## MgIn2Se4 (I-42m)
an optimally tuned hybrid (PBE-based) results
tuned fraction of short-range exact exchange: 33.5 %
Wannier function spread (tuning orbital): 2.24 Å²

## monoclinic Cs3(N3)Te (Cm)
an optimally tuned hybrid (PBE-based) results
tuned fraction of short-range exact exchange: 38.2 %
Wannier function spread (tuning orbital): 3.82 Å²